DFT results

## Ga2O3 in the amorphous state, O atom (bonded to 3 Ga; 2.68 Å from the defect) at interstitial H (charge -1; as H on metal; nearest metals Ga at 1.7 Å, Ga at 1.9 Å, Ga at 2.8 Å, Ga at 3.2 Å and Ga at 3.3 Å)
HSE06 on r²SCAN geometries results
remark: such values missed their lab check; a learned potential made the glass; usually not the lowest form at this charge
quadrupole coupling C_Q of ¹⁷O: 4.87 MHz